Calculated properties

Formula; System; Functional; Remark; Result
orthorhombic Pca21 ZrO₂ in which Ge occupies 12.5% of the cation sites as a cluster of neighbouring dopants; stress-free, Zr28Ge4O64 cell, single domain, axis 1 the long one and 3 along the polarization as counted from fluorite; PBEsol; "not checked against measurements; uncertain, as one strain is very soft"; "d33 piezoelectric coefficient -3.4 pm/V; d31 piezoelectric coefficient -3.8 pm/V; d32 piezoelectric coefficient -2.3 pm/V; d15 piezoelectric coefficient -8.2 pm/V; d24 piezoelectric coefficient 9.1 pm/V"
amorphous 4:2:3 indium-gallium-zinc oxide; "O atom (bonded to 3 In and 1 Zn; 2.80 Å from the defect) at an O vacancy holding one H (charge +1; as H on metal; the missing O was bonded to 1 In, 1 Ga and 1 Zn; nearest metals Ga at 1.9 Å, Zn at 2.3 Å, In at 2.6 Å, Zn at 3.0 Å and In at 3.5 Å)"; LAK on r²SCAN geometries; "such values missed their lab check; a learned potential made the glass"; ¹⁷O quadrupole coupling constant (C_Q) -2.19 MHz